DFT results

Crystal  Space group  Functional  Result
MgCN2  I-42d  r2SCAN shifted to the HSE06 gap  ordinary refractive index at 589 nm 1.58; n_c(589 nm) 2.03
tetragonal Y2NiIn8  P4/mmm  r²SCAN  C_abs/V of a small sphere in water (400–700 nm) 12 μm²/μm³; C_abs/V of a small sphere in water (700–1350 nm) 4.1 μm²/μm³
triclinic CsNiTc2O8  P-1  r2SCAN+U  magnetic moment at the Ni site 1.61 μ_B; magnetic moment at the Tc site -0.18 μ_B
YGaS3  Ama2  GW (G₀W₀@r2SCAN)  theoretical smallest valence-to-conduction band separation at the same k-point 3.47 eV; renormalisation factor Z at the valence-band maximum 0.77; QP renormalization factor Z_CBM 0.80; theoretical fundamental gap including spin–orbit effects 3.46 eV; theoretical smallest direct gap including spin–orbit coupling (SOC) 3.46 eV